Simulation summary

| compound | space group | functional | result |
|---|---|---|---|
| monoclinic Ag2NiMn2S6 | C2/m, #12 | r²SCAN | zz component of the Mn electric-field-gradient tensor in its principal axis system 0.64 ×10²¹ V/m²; electric field gradient asymmetry η at the manganese nucleus 0.52; Mn quadrupolar coupling magnitude 5.14 MHz; frequency of the uppermost Mn NQR line 1.47 MHz |
| hexagonal Ti5BBi3 | P6_3/mcm, #193 | r²SCAN | unscreened Drude plasma energy 1.89 eV; minimum Drude plasma frequency over polarization directions 1.74 eV; lowest plasmon excitation energy 16.63 eV; solar absorptance α_s (opaque) 46 %; daylight transmittance of a 10 nm film 23 %; width of the photon-energy range with hyperbolic dispersion 0.00 eV |
| cubic NbCoNiZn | F-43m, #216 | r²SCAN | position of the reflectivity dip 520 nm; reflectance at the dip minimum 46 % |
| C8H6CaO5 | P21/c | r2SCAN+rVV10 | in-plane electron effective mass 14 mₑ; electron effective mass for density of states calculations 11 mₑ; conduction band effective density of states N_c at 300 K 9.8e+20 cm^-3; CB1–CB2 separation 0.00 eV; hole effective mass 17 mₑ; effective hole mass in the layer plane 24 mₑ |